Crystal, Symmetry, System, Method, Remark, Result
Ga₃TeSeS, "Cm, No. 8", "2D form, 2-layer-thick film", DFT-LDA, -, hole effective mass (harmonic mean over directions) 0.211 m0
Ga₄ZnMg₃ (100), "Immm, No. 71", d_slab = 6.0 Å, HSE06 hybrid DFT, doubtful: it includes the strain energy of another functional's geometry, E_surf 0.62 J/m2
CoMoGe (001), "Pnma, No. 62", d_slab = 6.9 Å, HSE06 hybrid DFT, -, work function φ 4.47 eV
AgTeSe₄ (110), "P2/c, No. 13", d_slab = 11.9 Å, DFT (PBEsol), -, mean nearest-neighbour (NN) spacing 2.463 angstrom; slab thickness d between the centres of the outermost atoms 9.557 angstrom; minimum interatomic distance 2.323 angstrom
SnHfS₄, -, "phosphorus-for-sulfur substitution (next to 1 Hf and 2 Sn) in a sheet, x_P = 6.25%", r2SCAN meta-GGA, -, total magnetization of the cell 1 μB; maximum local spin moment 0.500 μB
CaMg2Cu2, I4/mmm, "Zn substituting for Cu, 1 in 10", r2SCAN meta-GGA, -, unit-cell edge length a 4.219 angstrom; c lattice constant 11.60 angstrom; mean dopant–nearest-neighbour distance 2.368 angstrom; atomic volume change ΔΩ/Ω0 0.975 %
In6N2P3Sb, Pm, "Te substituting for P (site 2 of 3), 1 in 6", HSE06 hybrid DFT, doubtful: it includes the strain energy of another functional's geometry, substitution energy 0.29 eV
Ba2Sr7, P-3m1, "(10-10) surface, 11.6 Å film", HISS, -, density of states within about 0.2 eV of the Fermi energy 1.403 states/eV per atom
Hf7ZrN6, Pm, "neutral O interstitial, 28-atom cell", HSE06 hybrid DFT, -, density of states within about 0.4 eV of the Fermi energy 0.251 states/eV per atom
strontium iodide (010), "Pbca, No. 61", d_slab = 22.7 Å, PBEsol+D3(BJ), -, calculated smallest valence-to-conduction band gap at the same k-point 3.722 eV
CuZr₆As₂, -, "thin (101̄0)-oriented layer, film thickness ~13 Å, plane indexed on the ordered lattice", r2SCAN meta-GGA, -, work function φ 3.72 eV
CrPt, P4/mmm, "neutral Cr vacancy, 32-atom cell", DFT (PBEsol), not the ground state; doubtful, density of states within about 0.4 eV of the Fermi energy 0.799 states/eV per atom; spin polarization P close to the Fermi level 4.77 %; total magnetization of the cell 3.385 μB; maximum local spin moment 2.395 μB
GaNiRuV, "I4̄m2, No. 119", "iron-for-nickel substitution, site fraction 1/8", rev-vdW-DF2, doubtful: it includes the strain energy of another functional's geometry, substitution energy 0.18 eV
Hf4Fe2PdPtSb4, I-4, -, r2SCAN meta-GGA, doubtful, hole effective mass (harmonic mean over directions) 1.258 m0
Te₂O₃F₂, "P1̄, No. 2", "selenium-for-oxygen substitution (site 3 of 3), site fraction 1/12", HISS, -, calculated largest energy gap near the Fermi level 4.249 eV; calculated energy of the lowest unoccupied state relative to the highest occupied state 4.249 eV
Cu₄Mn₃Ge₂, -, "thin (101̄0)-oriented layer, film thickness ~12 Å, plane indexed on the ordered lattice", DFT (PBEsol), -, unit-cell edge length a 2.710 angstrom; b-axis length 6.902 angstrom; mean nearest-neighbour (NN) spacing 2.458 angstrom; thickness t measured between outermost atomic centres 10.13 angstrom
Hf₂AgCuK₂S₆, "Amm2, No. 38", -, DFT (PBEsol), -, average volume per atom 21.4 Å^3/atom
NaKGe₂As₂ (112̄0), "P3m1, No. 156", d_slab = 3.8 Å, HSE06 hybrid DFT, -, calculated E_gap 1.48 eV
ZrSHBr, -, "neutral Br vacancy in a sheet, 48-atom cell", DFT (PBEsol), doubtful, IP 6.04 eV
Pt₅MoV₄ (110), "P4/mmm, No. 123", d_slab = 5.7 Å, HSE06 hybrid DFT, -, work function φ 4.70 eV
Pt₃Mo (110), "Pmmm, No. 47", d_slab = 9.0 Å, HSE06 hybrid DFT, -, work function φ 5.40 eV
Ba2SrWO6, C2/m, "P substituting for O (5-fold site), 1 in 24", r2SCAN meta-GGA, -, substitution energy 6.55 eV
SnThRb₂S₄, "P2/m, No. 10", "sodium-for-rubidium substitution (site 2 of 2), site fraction 1/8", r2SCAN meta-GGA, -, substitution energy 0.65 eV
InGa6Sb7, P1, "neutral Ga vacancy (site 5 of 6), 28-atom cell, from the pure elements", DFT (PBEsol), -, ΔEf 1.99 eV